Computed values

HSE06+D3 run on C2Cl2FNS (P2_12_12_1, No. 19), (001) plane strained biaxially by +3.6% finished: mean electron effective mass = 2.97 electron masses
MACE-MPA-0 (machine-learned potential) run on IrMn7 (Fm-3m, No. 225) finished: formation energy = -0.08 eV per atom
PET-OMat-S+D3(BJ) (machine-learned potential) run on CIN (Pmmn, No. 59) finished: volume = 25.8 Å³ per atom
r2SCAN+rVV10 run on Hf4NbS8Te2 (P3m1) finished: density of states within about 0.4 eV of the Fermi level = 0.283 states/eV per atom